| Formula | Space group | System | Theory | Remark | Result |
|---|---|---|---|---|---|
| scandium molybdenum oxide Sc2MoO6 | P42/mnm | - | hybrid DFT (HSE06) | - | length of lattice vector a 4.742 Å; lattice parameter c 9.280 Å; calculated density 4.487 g/cc; mean nearest-neighbour distance 1.945 Å; separation of the closest pair of atoms 1.896 Å |
| PbSn2Se2Te | P3m1 | - | DFT (r2SCAN) | - | length of lattice vector a 4.362 Å; lattice parameter c 10.92 Å |
| HfNbRh6 | P-6m2 | Ru substituting for Rh (site 2 of 2), 1 in 18 | DFT (r2SCAN) | - | length of lattice vector a 5.557 Å; lattice parameter c 4.427 Å; doped-site bond distance d_avg, averaged over the 12 nearest neighbours 2.747 Å; change in average atomic volume 0.062 % |
| yttrium silver silicide Y3Ag2Si4 | C2/m | substitutional Ge impurity at the Si site (next to 2 Ag and 1 Si), 1 out of 12 | DFT (r2SCAN) | - | length of lattice vector a 10.75 Å; unit cell dimension b 4.241 Å; lattice parameter c 8.227 Å; doped-site bond distance d_avg, averaged over the 3 nearest neighbours 2.472 Å; change in average atomic volume 0.361 % |
| lanthanum yttrium tin oxide La2Y2Sn2O | I4/mmm | - | DFT (r2SCAN) | - | length of lattice vector a 4.689 Å; lattice parameter c 17.18 Å |
| intermetallic BaCu2In | P63/mmc | - | DFT (r2SCAN) | - | length of lattice vector a 4.522 Å; lattice parameter c 11.38 Å; calculated density 6.247 g/cc; mean nearest-neighbour distance 2.768 Å; separation of the closest pair of atoms 2.632 Å |
| potassium lanthanum titanium oxide KLaTi2O6 | Imm2 | - | DFT (r2SCAN) | - | length of lattice vector a 5.523 Å; unit cell dimension b 7.786 Å; lattice parameter c 5.536 Å |
| barium lanthanum niobium oxide Ba2LaNbO6 | C2/m | - | DFT (r2SCAN) | - | length of lattice vector a 10.53 Å; unit cell dimension b 6.092 Å; lattice parameter c 6.171 Å; angle β between the conventional lattice vectors a and c 125.1 degrees |
| SnHf2S2Se4 | Cm | - | r2SCAN+D3(BJ) | - | length of lattice vector a 6.444 Å; unit cell dimension b 3.726 Å; lattice parameter c 18.31 Å; calculated density 6.464 g/cc; mean nearest-neighbour distance 2.621 Å; average nearest-neighbor distance around Hf (CN = 6) 2.633 Å |
| intermetallic Ag2Cu | P-3m1 | substitutional Cd impurity at the Ag site (site 1 of 3), 1 out of 24 | DFT (r2SCAN) | - | length of lattice vector a 2.838 Å; lattice parameter c 20.08 Å; doped-site bond distance d_avg, averaged over the 12 nearest neighbours 2.888 Å; change in average atomic volume 0.493 % |
| ordered In0.25Ga0.75As | Pm | substitutional Te impurity at the As site (site 3 of 4), 1 out of 16 | DFT (r2SCAN) | - | length of lattice vector a 6.761 Å; unit cell dimension b 4.110 Å; lattice parameter c 7.111 Å; doped-site bond distance d_avg, averaged over the 4 nearest neighbours 2.756 Å; change in average atomic volume 2.388 % |
| intermetallic BaRh4Sn6 | I-42m | - | DFT (r2SCAN) | - | length of lattice vector a 7.082 Å; lattice parameter c 9.676 Å; calculated density 8.630 g/cc; mean nearest-neighbour distance 2.700 Å; separation of the closest pair of atoms 2.603 Å |
| scandium bismuth antimonide Sc4BiSb2 | I-42d | - | DFT (r2SCAN) | - | length of lattice vector a 8.772 Å; lattice parameter c 8.705 Å |
| intermetallic V2Pd9Ni | P4/mmm | substitutional Au impurity at the Pd site (site 2 of 4), 1 out of 36 | DFT (r2SCAN) | - | length of lattice vector a 3.860 Å; lattice parameter c 11.66 Å; doped-site bond distance d_avg, averaged over the 12 nearest neighbours 2.779 Å; change in average atomic volume 0.465 % |
| In2Al5Sb7 | I-4m2 | Cd substituting for Al (site 3 of 3), 1 in 10 | DFT (r2SCAN) | - | length of lattice vector a 4.441 Å; lattice parameter c 44.43 Å; doped-site bond distance d_avg, averaged over the 4 nearest neighbours 2.795 Å; change in average atomic volume 0.978 % |
| ordered Mg0.5Cd0.5Se | P-4m2 | substitutional Sb impurity at the Se site, 1 out of 16 | DFT (r2SCAN) | - | length of lattice vector a 4.332 Å; lattice parameter c 5.957 Å; doped-site bond distance d_avg, averaged over the 4 nearest neighbours 2.785 Å; change in average atomic volume 1.536 % |
| ZrTi2V3C6 | P-1 | - | DFT (r2SCAN) | - | length of lattice vector a 3.041 Å; unit cell dimension b 5.279 Å; lattice parameter c 8.038 Å |
| magnesium tin oxide MgSnO2 | Ama2 | - | hybrid DFT (HSE06) | - | length of lattice vector a 8.141 Å; unit cell dimension b 7.315 Å; lattice parameter c 9.336 Å |
| intermetallic Nb6WRh | I4/mmm | substitutional Pt impurity at the Rh site, 1 out of 4 | DFT (r2SCAN) | - | length of lattice vector a 4.592 Å; lattice parameter c 13.06 Å; doped-site bond distance d_avg, averaged over the 8 nearest neighbours 2.817 Å; change in average atomic volume 0.274 % |
| intermetallic MoAl4 | P1 | substitutional Cd impurity at the Al site (site 2 of 7), 1 out of 24 | DFT (r2SCAN) | - | length of lattice vector a 5.246 Å; unit cell dimension b 5.243 Å; lattice parameter c 9.260 Å; doped-site bond distance d_avg, averaged over the 13 nearest neighbours 2.933 Å; change in average atomic volume 1.415 % |
| intermetallic Fe2CoAl4 | I4/mmm | - | DFT (r2SCAN) | - | length of lattice vector a 5.623 Å; lattice parameter c 5.671 Å |
| CaMg4Sn3 | P4/mmm | Cd substituting for Mg, 6.25% Cd | DFT (r2SCAN) | - | length of lattice vector a 4.725 Å; lattice parameter c 9.519 Å; doped-site bond distance d_avg, averaged over the 4 nearest neighbours 2.941 Å; change in average atomic volume 0.057 % |
| ordered PbS0.75Se0.25 | R-3m | - | DFT (r2SCAN) | - | length of lattice vector a 4.261 Å; lattice parameter c 41.72 Å |
| tetragonal TiSrO3 | I4/mcm | substitutional S impurity at the O site (6-fold site), 1 out of 24 | DFT (r2SCAN) | - | length of lattice vector a 5.515 Å; lattice parameter c 8.099 Å; doped-site bond distance d_avg, averaged over the 2 nearest neighbours 2.296 Å; change in average atomic volume 3.341 % |
| CdI2-type SiS2 | P-3m1 | substitutional Sn impurity at the S site, 1 out of 48 | rVV10 | - | length of lattice vector a 3.333 Å; lattice parameter c 5.916 Å; doped-site bond distance d_avg, averaged over the 3 nearest neighbours 2.891 Å; change in average atomic volume 1.673 % |
| Sn2Ge2SeTe3 | Cm | substitutional Br impurity at the Te site (site 3 of 3), x_Br = 16.7% | DFT (r2SCAN) | doubtful: the cells may differ in a second way, such as a distortion that only some of them made, so their differences needn't come from the stated change | length of lattice vector a 14.04 Å; unit cell dimension b 4.472 Å; lattice parameter c 7.654 Å; change in average atomic volume -0.223 % |
| intermetallic FeCo3Ni8 | P-31m | substitutional Cu impurity at the Ni site (next to 3 Fe and 9 Ni), 1 out of 24 | DFT (r2SCAN) | - | length of lattice vector a 4.274 Å; lattice parameter c 8.096 Å; doped-site bond distance d_avg, averaged over the 12 nearest neighbours 2.482 Å; change in average atomic volume 0.241 % |
| MnFe2Al | I4/mmm | Co substituting for Al, 1 in 8 | DFT (PBEsol) | - | length of lattice vector a 3.941 Å; lattice parameter c 5.621 Å; doped-site bond distance d_avg, averaged over the 8 nearest neighbours 2.397 Å; change in average atomic volume -0.339 % |
| intermetallic Au2Cu3Zn3 | Pmmm | - | DFT (r2SCAN) | - | length of lattice vector a 3.796 Å; unit cell dimension b 3.865 Å; lattice parameter c 7.537 Å |
| SrGaAlS4 | P4/nbm | - | hybrid DFT (HSE06) | - | length of lattice vector a 7.491 Å; lattice parameter c 5.957 Å; calculated density 3.105 g/cc; mean nearest-neighbour distance 2.388 Å; separation of the closest pair of atoms 2.251 Å |
| CdCu2SiSe4 | I-42m | substitutional Sb impurity at the Se site, 1 out of 16 | DFT (r2SCAN) | - | length of lattice vector a 5.753 Å; lattice parameter c 11.01 Å; doped-site bond distance d_avg, averaged over the 4 nearest neighbours 2.571 Å; change in average atomic volume 1.548 % |
| Y5Ge6 | Cmmm | - | DFT (r2SCAN) | - | length of lattice vector a 3.979 Å; unit cell dimension b 29.06 Å; lattice parameter c 4.252 Å |